Compound  Symmetry  Theory  Elastic constant C11 [GPa]  Elastic constant C12 [GPa]  Elastic constant C13 [GPa]  Elastic constant C22 [GPa]  Elastic constant C23 [GPa]  Elastic constant C33 [GPa]
triclinic Fe8O9  P-1, triclinic  r2SCAN+U  235  108  107  261  118  252